{"formula": "Re2Si", "sg": "Pbam, No. 55", "xc": "r2SCAN", "total magnetic moment per atom [μB per atom]": 0.00}
{"formula": "AgAl3O5", "sg": "Cm, No. 8", "xc": "r2SCAN", "total magnetic moment per atom [μB per atom]": 0.00}
{"formula": "La3Ag3Al2", "sg": "P-62m, No. 189", "xc": "r2SCAN", "total magnetic moment per atom [μB per atom]": 0.17}
{"formula": "FeZrO4", "sg": "P2/c, No. 13", "xc": "r2SCAN+U", "total magnetic moment per atom [μB per atom]": 0.00}
{"formula": "Zn3GaN3", "sg": "P212121, No. 19", "xc": "r2SCAN", "total magnetic moment per atom [μB per atom]": 0.00}
{"formula": "Cu2Se3", "sg": "Pnma, No. 62", "xc": "r2SCAN+rVV10", "total magnetic moment per atom [μB per atom]": 0.00}
{"formula": "Sc5Ni2", "sg": "C2/c, No. 15", "xc": "r2SCAN", "total magnetic moment per atom [μB per atom]": 0.00}
{"formula": "Li4Cd2InVS8", "sg": "P2, No. 3", "xc": "r2SCAN", "total magnetic moment per atom [μB per atom]": 0.00}
{"formula": "TiIn2Sn", "sg": "I4/mmm, No. 139", "xc": "r2SCAN", "remark": "the magnetic order is undecided", "total magnetic moment per atom [μB per atom]": 0.00}
{"formula": "Hf3BN5", "sg": "P21/c, No. 14", "xc": "r2SCAN+rVV10", "total magnetic moment per atom [μB per atom]": 0.00}
{"formula": "BiInNbTe5", "sg": "P1", "xc": "r2SCAN+rVV10", "total magnetic moment per atom [μB per atom]": 0.00}
{"formula": "Fe2Pd3Si", "sg": "P4/mmm, No. 123", "xc": "r2SCAN", "total magnetic moment per atom [μB per atom]": 1.12}
{"formula": "MnV2S3", "sg": "R-3c, No. 167", "xc": "r2SCAN", "total magnetic moment per atom [μB per atom]": 0.00}
{"formula": "PaNiAg4", "sg": "Cmcm", "xc": "r2SCAN", "remark": "the magnetic order is undecided", "total magnetic moment per atom [μB per atom]": 0.05}
{"formula": "NiAs-type nickel(II) telluride", "xc": "r2SCAN+rVV10", "remark": "the magnetic order is undecided", "total magnetic moment per atom [μB per atom]": 0.00}
{"formula": "Co4ZnAl3", "sg": "Im-3m, No. 229", "xc": "r2SCAN", "total magnetic moment per atom [μB per atom]": 0.00}
{"formula": "LaY2Fe4Rh2GeSi5", "sg": "Cmcm", "xc": "r2SCAN", "total magnetic moment per atom [μB per atom]": 0.70}
{"formula": "NiAu2ZrO4", "sg": "C2/m, No. 12", "xc": "r2SCAN+U", "total magnetic moment per atom [μB per atom]": 0.00}
{"formula": "NbBi2Sb", "sg": "Cm", "xc": "r2SCAN+rVV10", "total magnetic moment per atom [μB per atom]": 0.00}
{"formula": "CaNiScO4", "sg": "Pc, No. 7", "xc": "r2SCAN+U", "remark": "the magnetic order is undecided", "total magnetic moment per atom [μB per atom]": 0.00}
{"formula": "BiPtO4", "sg": "C2, No. 5", "xc": "r2SCAN+rVV10", "total magnetic moment per atom [μB per atom]": 0.00}
{"formula": "YZn2AlSe5", "sg": "R3m, No. 160", "xc": "optB86b-vdW", "total magnetic moment per atom [μB per atom]": 0.00}
{"formula": "ErFeZn2", "sg": "P-1, No. 2", "xc": "r2SCAN", "remark": "4f moments left out; the magnetic order is undecided", "total magnetic moment per atom [μB per atom]": 0.66}
{"formula": "Fe6Al5Ge", "sg": "P2/m, No. 10", "xc": "r2SCAN", "total magnetic moment per atom [μB per atom]": 0.00}